Si0.25Ge0.75(001) 2×1 surface with spectator H adatoms away from the reaction site, reaction Cl* + H* → HCl(g) (recombinative desorption) at the two atoms of one dimer (Si-Cl and Si-H), 2.51 nm² cell by r²SCAN+rVV10 (remark: one random arrangement of the alloy) → TS distance between the Cl and H atoms that become bonded 1.32 Å, TS bond length of the Si–H bond that is cleaved 2.40 Å, TS bond length of the Si–Cl bond that is cleaved 3.40 Å, lower limit of the transition-state imaginary frequency 18 1/cm